DFT-HSE06 predicts that O-site N paired with O-site N in bixbyite In2O3 (charge +2, spin 1, about C2 symmetry, nucleus: In with 6 O at 2.12 to 2.23 Å, 4.83 Å from the atom with the most spin, mean of 2 alike) (remark: the isotropic part lacks core polarization) has an A_iso(¹¹⁵In) of 5.60 MHz and a b(¹¹⁵In) (A∥ = a + 2b) of 0.52 MHz.